Simulation summary

r2SCAN predicts that rhombohedral KZn4Sb3O12 [R3, #146] has a zero-frequency permittivity ε(0) used in polaron modelling of 9.7.